{"formula": "beta-Ga₂O₃", "sg": "C2/m", "case": "Al dopant on a Ga site (Al_Ga)", "xc": "HSE06 hybrid DFT", "remark": "shallow levels aren't counted", "energetically favoured charge state throughout the gap [e]": 0}
{"formula": "GaN", "case": "As–Ge complex (As_N–Ge_Ga)", "xc": "HSE06 hybrid DFT", "remark": "shallow levels aren't counted", "energetically favoured charge state throughout the gap [e]": 1}
{"formula": "GaAs", "case": "C–N complex (C_As–N_As)", "xc": "HSE06 hybrid DFT", "remark": "shallow levels aren't counted", "energetically favoured charge state throughout the gap [e]": -1}
{"formula": "GaP", "case": "Mg–N complex (Mg_Ga–N_P)", "xc": "HSE06 hybrid DFT", "remark": "shallow levels aren't counted", "energetically favoured charge state throughout the gap [e]": -1}
{"formula": "2H-WSe₂", "case": "Ta–vacancy complex (Ta_W–Va_Se)", "xc": "HSE06 hybrid DFT", "remark": "shallow levels aren't counted", "energetically favoured charge state throughout the gap [e]": -1}
{"formula": "rutile GeO₂", "sg": "P4₂/mnm", "case": "As–Ga complex (As_Ge–Ga_Ge)", "xc": "HSE06 hybrid DFT", "remark": "shallow levels aren't counted", "energetically favoured charge state throughout the gap [e]": 0}
{"formula": "2H-MoS₂", "case": "Nb–O complex (Nb_Mo–O_S)", "xc": "HSE06 hybrid DFT", "remark": "shallow levels aren't counted", "energetically favoured charge state throughout the gap [e]": -1}
{"formula": "antiferrodistortive SrTiO₃", "case": "F dopant on an O site (F_O)", "xc": "HSE06 hybrid DFT", "remark": "sensitive to the host's soft mode; the perfect host can distort, which the reference lacks; shallow levels aren't counted", "energetically favoured charge state throughout the gap [e]": 1}
{"formula": "Ge", "case": "P–Si complex (P_Ge–Si_Ge)", "xc": "HSE06 hybrid DFT", "remark": "shallow levels aren't counted", "energetically favoured charge state throughout the gap [e]": 1}
{"formula": "zinc blende Si₀.₅Ge₀.₅", "case": "B dopant on a Si site (B_Si), ordered alloy", "xc": "HSE06 hybrid DFT", "remark": "B_Si(-1) can rearrange into a lower defect; shallow levels aren't counted", "energetically favoured charge state throughout the gap [e]": -1}
{"formula": "bixbyite In₂O₃", "sg": "Ia3̄", "case": "Sn dopant on an In site (Sn_In)", "xc": "HSE06 hybrid DFT", "remark": "shallow levels aren't counted", "energetically favoured charge state throughout the gap [e]": 1}
{"formula": "C", "sg": "Fd-3m", "case": "Si on C's site", "xc": "HSE06 hybrid DFT", "remark": "shallow levels aren't counted", "energetically favoured charge state throughout the gap [e]": 0}
{"formula": "Si", "case": "C on a lattice site (C_Si)", "xc": "HSE06 hybrid DFT", "remark": "shallow levels aren't counted", "energetically favoured charge state throughout the gap [e]": 0}
{"formula": "2H-WS2", "sg": "P63/mmc", "case": "Mo on W's site next to O on S's site", "xc": "HSE06 hybrid DFT", "remark": "shallow levels aren't counted", "energetically favoured charge state throughout the gap [e]": 0}
{"formula": "GaSb", "case": "Te dopant on a Sb site (Te_Sb)", "xc": "HSE06 hybrid DFT", "remark": "shallow levels aren't counted", "energetically favoured charge state throughout the gap [e]": 1}
{"formula": "InGaZnO₄", "sg": "P2/m", "case": "Al–F complex (Al_Ga–F_O), ordered alloy", "xc": "HSE06 hybrid DFT", "remark": "shallow levels aren't counted", "energetically favoured charge state throughout the gap [e]": 1}